Computed values

| Formula | Space group | Functional | Density of states within about 0.2 eV of the Fermi level [states/eV per atom] |
|---|---|---|---|
| Mn₂ZrP₂ | I4/mmm, tetragonal | PBEsol+SOC | 0.811 |